{"compound": "β-Si3N4", "space_group": "No. 176", "system": "O atom occupying a N lattice site (O_N) (site 2 of 2), doped with 3.12% oxygen", "method": "PBE+D3(BJ)", "remark": "doubtful", "total magnetic moment per cell [μB]": 0.000, "largest atomic spin magnetic moment [μB]": 0.000}